DFT results

HfRhGe (Pnma), (101) surface by r²SCAN => vacuum work function 3.95 eV
T2-Nb₅SiB₂, (310)-oriented surface by r²SCAN => vacuum work function 4.19 eV
Sc₅O₆ (#12), (10-1)-oriented surface by r2SCAN+rVV10 => vacuum work function 2.20 eV
W₃Fe₂Si₃ (#193), (21-30)-oriented surface by r²SCAN => vacuum work function 4.92 eV
USnTe₄ (#44), (010)-oriented surface by r2SCAN+rVV10 => vacuum work function 4.59 eV
FeIr4 (I4/m), (120) surface by r2SCAN+rVV10 => vacuum work function 4.84 eV
Nb₆OsAl (#200), (110)-oriented surface by r²SCAN => vacuum work function 3.98 eV
Sc₂Ir₅AlB₂ (#127), (111)-oriented surface by r²SCAN => vacuum work function 4.00 eV
β-Mn-type Mo₃Al₂C, (310)-oriented surface by LDA => vacuum work function 4.57 eV
orthorhombic Cr₇C₃, (112)-oriented surface, spin-restricted by PBEsol => vacuum work function 4.06 eV
Hf₃Pb (#139), (112)-oriented surface by r²SCAN => vacuum work function 4.08 eV
Zr₂NbSi₂ (#127), (211)-oriented surface by r²SCAN => vacuum work function 3.91 eV
CuIn₃ (#11), (10-2)-oriented surface by r²SCAN => vacuum work function 3.99 eV
Sc₂TaB₆ (#191), (30-32)-oriented surface by r2SCAN+rVV10 => vacuum work function 3.99 eV
BaPd₂PbAs (#129), (112)-oriented surface by r²SCAN => vacuum work function 3.53 eV
Ti₂Cu₃ (#129), (100)-oriented surface by r²SCAN => vacuum work function 3.87 eV